Calculated properties

carbon volume diffusion in crystalline fcc iridium by GGA-PBEsol (remark: the same calculation in r2SCAN missed its lab check) -> relative stability of substitutional C (energy above the lowest-energy C state there) 0.84 eV, energy of the C interstitial relative to the lowest-energy C configuration there 0.00 eV
boundary diffusion of C in hcp Ru along the (11-23)[1-100] symmetric tilt boundary by GGA-PBEsol (remark: the same calculation in r2SCAN missed its lab check) -> relative stability of substitutional C (energy above the lowest-energy C state there) 1.65 eV, energy of the C interstitial relative to the lowest-energy C configuration there 0.00 eV